clean (001) surface of C54-type TiSi₂, reaction Hf(NMe2)4 → Hf(NMe2)3* + NMe2* (Hf(NMe2)4 = tetrakis(dimethylamido)hafnium) at a full inhibitor layer of 3-hexyne (bound by hexyne → C6H9* + H*; 2.6 per nm²), 1.57 nm² cell, gas at 10 Pa by transition-state theory on r2SCAN+rVV10 (remark: not checked against measurements; the product can fall back, so it assumes a further step that takes 1 s; the slab has a lower form; with estimated vibrations) => log10(r_net / s⁻¹) per site at 150 °C, competing reactions neglected -37.9, log10(r_net / s⁻¹) per site at 250 °C, competing reactions neglected -34.3, log10(r_net / s⁻¹) per site at 350 °C, competing reactions neglected -31.8
MoSi2, (4 3 -1) surface, C11b structure, unreconstructed, vicinal to (110), lowest-energy edge termination in PBEsol at midway chemical potentials, whose least coordinated atom is Si with 5 neighbours, stoichiometric by LDA on rescaled PBEsol geometries (remark: not checked against measurements) => work function 4.51 eV